Simulation summary

Compound; Symmetry; System; Theory; Remark; E_surf [J m⁻²]
hexagonal H₃LaO₃; -; (0001) face, 3.8 Å thick; MS1; -; 0.3
AlHfNiPd; P6₃mc, No. 186; (112̄0) face, 10.4 Å thick; HSE06; doubtful: it includes the strain energy of another functional's geometry; 2.0
Mo3Ru2Ni; P-6m2; (11-20) surface, 8.2 Å film; HISS; doubtful: it includes the strain energy of another functional's geometry; 2.8
MoTa₂; I4/mmm, No. 139; (110) face, 9.1 Å thick; LDA; doubtful: it includes the strain energy of another functional's geometry; 3.1
Ni₄S; P4̄2₁c, No. 114; (001) face, 5.0 Å thick; r2SCAN; -; 1.4
NiPt₈; I4/mmm, No. 139; (100) face, 16.5 Å thick; PBEsol; -; 2.4
AgNi₂Sn; Ama2, No. 40; (100) face, 8.8 Å thick; PET-MAD-S 1.6 (machine-learned potential); -; 1.1
Ir₂Rh; P3̄m1, No. 164; (0001) face, 19.8 Å thick; PET-OMAD-S (machine-learned potential); -; 2.6